Computed values

* InGa2P2As (P3m1, trigonal), at 2 GPa: LDA+SOC (remark: doubtful: the gap is so narrow that the bands may be crossed or inverted) calculated minimum direct energy gap 0.087 eV
* CoAg2 (P-3m1, trigonal), in the CoCu2 lattice: PBE calculated Eg 0.00 eV